r2SCAN meta-GGA gives a suspended (0001)-oriented film, 1.3 nm in thickness, of TaN (No. 187) (9 atomic layers, both faces Ta-terminated, with 6.7 H atoms/nm² adsorbed in an ordered layer on the top face) (remark: a slightly lower magnetic state may exist) a DOS at EF per conductor atom of 0.208 states/(eV atom).

LDA on PBEsol geometries predicts that randomly distributed substitutional Br on Ru sites in Ru (No. 194) (6.2 per 100 lattice sites) has an electronic density of states at the Fermi energy, N(EF) of 0.86 states/(eV atom).

DFT (PBEsol) gives randomly distributed Y vacancies in YAl3 (No. 194) (6.2 per 100 lattice sites, or 25% of the Y sites) (remark: a cell changed shape, which a film might not allow) an electronic density of states at the Fermi energy, N(EF) of 0.36 states/(eV atom).

PBEsol on rescaled r2SCAN geometries predicts that a suspended (110)-oriented film, 4.01 nm in thickness, of AlRu (No. 221) (19 atomic layers) (remark: a slightly lower magnetic state may exist) has an electronic density of states at the Fermi energy, N(EF) of 0.835 states/(eV atom).

RPBE on rescaled r2SCAN geometries predicts that a suspended (0001)-oriented film, 2.45 nm in thickness, of Ta2N (No. 164) (15 atomic layers, both faces Ta-terminated and cut 1.26 Å above the next N layer) has an electronic density of states at the Fermi energy, N(EF) of 0.350 states/(eV atom).

r2SCAN meta-GGA gives a free-standing wire, 2.03 nm across and running along [110], of ScAl3 (No. 221) (110 atoms per repeat, as Al82Sc28) (remark: a slightly lower magnetic state may exist) an electronic density of states at the Fermi energy, N(EF) of 0.537 states/(eV atom).

RPBE on rescaled r2SCAN geometries predicts that a free-standing 1.85 nm thick (111) film of ScAl (Pm-3m) (19 atomic layers, both faces Al-terminated) has an electronic density of states at the Fermi energy, N(EF) of 0.506 states/(eV atom).

LDA on PBEsol geometries predicts that randomly placed Nb atoms on Ti sites in TiSi2 (Fddd) (11.9 per 100 lattice sites, or 36% of the Ti sites) has an electronic density of states at the Fermi energy, N(EF) of 0.19 states/(eV atom).

PBEsol + non-self-consistent spin-orbit coupling on rescaled r2SCAN geometries gives a free-standing wire, 0.75 nm across and running along [100], of Al3Ru2 (No. 139) (10 atoms per repeat, as Al6Ru4) (remark: functionals differ widely on its moments; run without spin, though it may be magnetic) an electronic density of states at the Fermi energy, N(EF) of 0.949 states/(eV atom).

r2SCAN on PBEsol geometries predicts that a-W36Si54C10 (melt-quenched) (remark: a learned potential made the glass) has a D(EF) of 0.36 states/(eV atom).

DFT (PBEsol) gives randomly distributed substitutional Ru on Hf sites in HfN (No. 225) (12.0 per 100 lattice sites, or 24% of the Hf sites) (remark: not fully relaxed) an electronic density of states at the Fermi energy, N(EF) of 0.24 states/(eV atom).

PBEsol on rescaled r2SCAN geometries gives a free-standing wire, 0.62 nm across and running along [100], of HfAl3 (No. 139) (D022 structure, 7 atoms per repeat, as Al5Hf2) (remark: run without spin, though it may be magnetic) an electronic density of states at the Fermi energy, N(EF) of 0.761 states/(eV atom).